surface reaction WCl5(ads) + Zn(ads) → WCl4(ads) + ZnCl(ads) on W(110)
functional: rev-vdW-DF2
remark: this method puts whole depositions too far uphill
ΔEr (each adsorbed species calculated separately): -0.34 eV

CH3N(ads) → CH2N(ads) + H(ads) on Si-terminated Mo5Si3(110)
functional: r2SCAN+rVV10//rev-vdW-DF2
remark: not checked against measurements
ΔEr (each adsorbed species calculated separately): 0.29 eV

Cl loss from SiH2Cl2* to give SiH2Cl* and Cl* on the Si-terminated (111) facet of C54-type TiSi2 already carrying 8.8 Si adatoms per nm², slab cell with a surface area of 1.36 nm²
functional: rev-vdW-DF2
remark: not checked against measurements
ΔEr (each adsorbed species calculated separately): -0.42 eV

reaction CoCp(CO)2* → CoCp(CO)* + CO* on Si-terminated CoSi2(111)
functional: rev-vdW-DF2
remark: this method puts whole depositions too far uphill
ΔEr (each adsorbed species calculated separately): -0.99 eV

bare Ru(0001) surface, reaction [C4H7O]* + Ru(chd)(CO)3 → [C4H7O]Ru(chd)(CO)2* + CO (Ru(chd)(CO)3 = tricarbonyl(1,3-cyclohexadiene)ruthenium) at a full inhibitor layer of butanal (bound by butanal → C4H7O* + ½ H2; 3.8 per nm²), in-plane cell area 1.57 nm²
functional: r2SCAN+rVV10
remark: not checked against measurements
energy of the adsorbed products relative to the separated reactants: 1.08 eV
reaction energy between isolated reactants and isolated products: 1.09 eV

the reaction IrO(MeCp)* → IrO* + (MeCp)* on Ir(211)
functional: optB88-vdW//rev-vdW-DF2
remark: this method puts whole depositions too far uphill
ΔEr (each adsorbed species calculated separately): -1.02 eV

formation of MoBr4* and O* from MoOBr4* on the Mo/N-terminated β-Mo2N(001) slab
functional: RPBE//rev-vdW-DF2
remark: this method puts whole depositions too far uphill
ΔEr (each adsorbed species calculated separately): -0.12 eV

amorphous HfO2 with 6.7 OH per nm², reaction O-H* + HfCp2Cl2 → O-Hf(C5H5)2Cl* + HCl (HfCp2Cl2 = dichlorobis(cyclopentadienyl)hafnium) at a full inhibitor layer of (dimethylamino)trimethylsilane (bound by SiMe3(NMe2) + H* → SiC3H9* + C2H7N; 2.5 per nm²), less one molecule per cell,, 1.19 nm² cell
functional: ωB97M-V//r2SCAN+rVV10
remark: not checked against measurements; one patch of a glass that a learned potential made
reaction energy between isolated reactants and isolated products: -0.13 eV

the reaction CH2NH* → CH2* + NH* on Mo/Si-terminated tetragonal MoSi2(110)
functional: RPBE//rev-vdW-DF2
remark: not checked against measurements
ΔEr (each adsorbed species calculated separately): -0.56 eV

amorphous SiO2 surface with an OH density of 4.1 nm⁻², reaction O-H* + O-AlCl2* → (O)2AlCl* + HCl (later ligand exchange; following O-H* + AlCl3 → O-AlCl2* + HCl; the grafted Al is bonded to one O and one OH of the surface), in-plane supercell area 1.45 nm²
functional: HSE06-D3(BJ)//r2SCAN+rVV10
remark: not checked against measurements; one patch of a glass that a learned potential made
ΔE_rxn (separated products, best site found): 1.52 eV

bare Mo(110) surface, reaction MoOCl4 → MoOCl3* + Cl* at a full inhibitor layer of 3-hexyne (bound by hexyne → C6H9* + ½ H2; 3.3 per nm²), in-plane cell area 1.54 nm²
functional: r2SCAN+rVV10
remark: not checked against measurements; a product has no bond to the surface, and might desorb
energy of the adsorbed products relative to the separated reactants: -2.26 eV

β-Si3N4(0001) functionalized with 6.0 NH2 and 6.0 NH per square nanometer, reaction N-SiH2(NEt2)* + N → N-SiH2(NEtCHMe)* + NH (hydrogen abstraction by a radical; following N-H* + SiH2(NEt2)2 → N-SiH2(NEt2)* + HNEt2; the grafted Si is bonded to one NH of the surface), A_cell = 1.50 nm²
functional: rev-vdW-DF2//r2SCAN+rVV10
remark: not checked against measurements
reaction energy with reactants and products at infinite separation: 0.28 eV
reaction energy from isolated reactants to adsorbed products (before desorption): 0.08 eV
desorption energy of the gas-phase product: 0.20 eV